Simulation summary

crystal & space group & method & cell volume per atom [Å³/atom] \\
\hline
CsLuF4 & Pmma & r2SCAN & 18 \\